r²SCAN gives W2Mo2CH2 (111) in Pbam, no. 55 a specific surface energy of 2.54 J m-2.
r2SCAN+rVV10 gives SnPbSe2 (10-17) in R-3m, no. 166 a specific surface energy of 0.38 J m-2.
r²SCAN predicts that TiHf3N (001) in C2/m, no. 12 has a specific surface energy of 1.90 J m-2.
r²SCAN gives Ni5N (001) in I4/m, no. 87 (treated as non-magnetic) a specific surface energy of 1.86 J m-2.
r²SCAN predicts that Mo4W3Nb2 (10-10) in P-3m1, no. 164 has a specific surface energy of 3.32 J m-2.
r²SCAN gives Heusler MnCo2Sb (210) a specific surface energy of 1.82 J m-2.
r²SCAN predicts that the (001) surface of BaMnSb2 in I4/mmm has a specific surface energy of 0.78 J m-2.
r²SCAN gives V4Nb2O9 (11-4) in Cc, no. 9 a specific surface energy of 1.57 J m-2.
r²SCAN gives ordered Ta0.125Nb0.875Mn2Sn (101) in Pmm2, no. 25 a specific surface energy of 1.08 J m-2.
r²SCAN predicts that Os6MnTc (10-10) in P-6m2, no. 187 has a specific surface energy of 3.16 J m-2.
r²SCAN predicts that ordered Mg0.25Zn0.75O (102) in I-42m, no. 121 has a specific surface energy of 1.25 J m-2.
GGA-PBEsol gives rutile-type ruthenium dioxide (110) a specific surface energy of 1.33 J m-2.
r²SCAN predicts that the (111) surface of spinel MgSc2Se4 in Fd-3m has a specific surface energy of 0.72 J m-2.
r²SCAN predicts that Be4SiN4 (100) in P-43m, no. 215 has a specific surface energy of 2.46 J m-2.
r²SCAN predicts that the (001) surface of Fe4Pt2CuGa in I4/mmm has a specific surface energy of 2.13 J m-2.
r²SCAN gives boron oxide (100) in Imm2, no. 44 a specific surface energy of 0.48 J m-2. As measured, B2O3 (phase not stated) has a mean surface energy of 0.096 J/m² (solid).